With r2SCAN, we obtain for the (11-20) surface of Ga5PAs4 (R3m) (6.0 Å film) an ionization energy of 5.33 eV.